Calculated properties

Mo in Im-3m, Os on Mo's site at the 1/2⟨111⟩ screw dislocation, Burgers vector 1/2⟨111⟩, line along ⟨111⟩, one defect per 8.1 Å of line / DFT-PBEsol / distance from Os to its nearest atom (in the bulk): 2.71 Å / Löwdin charge of Os (in the bulk): 0.21 e